Simulation summary

r2SCAN+rVV10 gives NiCoZrHf (Amm2) a density of states within about 0.4 eV of the Fermi level of 0.739 states/eV per atom.

PBEsol predicts that Au4TiCu (C2/m) (2 + 2 superlattice) has a density of states within about 0.4 eV of the Fermi level of 0.558 states/eV per atom.

optB88-vdW gives Ir2Ru4Zr3Hf3 (P4/mmm) (1/1 superlattice) a density of states within about 0.4 eV of the Fermi level of 0.619 states/eV per atom.

LDA gives InTi3 (Pmmn) a density of states within about 0.4 eV of the Fermi level of 1.169 states/eV per atom.

r2SCAN+SOC gives Mg2TaPt3 (P4/mmm) a density of states within about 0.4 eV of the Fermi level of 0.407 states/eV per atom.

r2SCAN+D3(BJ) gives MnCrS4 (P-6m2) (1 + 1 superlattice) a density of states within about 0.4 eV of the Fermi level of 0.414 states/eV per atom, a spin polarisation near the Fermi level of -10.05 % and a largest spin moment on one atom of 2.709 μB.

SCAN gives Ni2Cr2WMo (Imm2) (1/1 superlattice) a density of states within about 0.4 eV of the Fermi level of 1.073 states/eV per atom.

r2SCAN predicts that VAu2 (Immm) (remark: doubtful: it relaxed to a cell whose proportions differ from the given one's by over 8%) has a density of states within about 0.4 eV of the Fermi level of 0.645 states/eV per atom, a spin polarisation near the Fermi level of 51.12 % and a largest spin moment on one atom of 2.068 μB.